Simulation summary

orthorhombic FeIrMg (Imma, no. 74), uudd state by BEEF-vdW -> magnetization M 0.0 μB/atom
orthorhombic AlCo<sub>6</sub>Mn<sub>5</sub> (Cmmm, no. 65) by PBEsol -> magnetization M 1.7 μB/atom
triclinic F<sub>6</sub>GeMn (P-1, no. 2) by HSE06 -> magnetization M 0.0 μB/atom
orthorhombic S<sub>2</sub>V (Fmm2, no. 42) by r2SCAN-L -> magnetization M 0.3 μB/atom
trigonal BaF<sub>6</sub>NaV (P312, no. 149), biaxial ε<sub>∥</sub> = -1%, (0001) plane by HSE06 -> magnetization M 0.2 μB/atom
trigonal PdRu<sub>6</sub>Sn<sub>4</sub> (P3m1, no. 156), pressure: 9 GPa by PBEsol -> magnetization M 0.0 μB/atom
orthorhombic Fe<sub>3</sub>Pd<sub>5</sub> (Cmmm, no. 65), FM spin arrangement by v2-sregTM -> magnetization M 1.4 μB/atom
MoSbF6 (R-3) by TASK -> magnetization M 0.4 μB/atom
tetragonal FeV<sub>2</sub> (I4/mmm, no. 139), using the V<sub>2</sub>Ru cell parameters by PBEsol -> magnetization M 0.1 μB/atom
NpSbS (P4/nmm) by PBEsol+SOC -> magnetization M 1.1 μB/atom
WV3O8 (P2/m), +1.2% shear strain between [010] and [001] by SCAN -> magnetization M 0.3 μB/atom
cubic InIrMn<sub>2</sub> (F-43m, no. 216) by LDA (VWN) -> magnetization M 0.3 μB/atom
cubic F<sub>3</sub>Mn (Pm-3m, no. 221), FM spin arrangement by LDA -> magnetization M 1.0 μB/atom
hexagonal Fe<sub>2</sub>GaLa (P6<sub>3</sub>/mmc, no. 194), FM spin arrangement by PBEsol -> magnetization M 0.5 μB/atom
monoclinic Cr<sub>2</sub>N<sub>4</sub>TiZr (C2/m, no. 12), parallel spins by r2SCAN-L -> magnetization M 0.5 μB/atom
Sc3CoPt2 (P4/mmm) by PBEsol+SOC -> magnetization M 0.1 μB/atom